Computed values

Formula & Space group & Case & Method & Remark & Bader charge of the W atom in charge state -1 [e] \\
\hline
AlSb & F-43m & W on Al's site & r2SCAN+rVV10 & this charge state isn't settled & 0.41 \\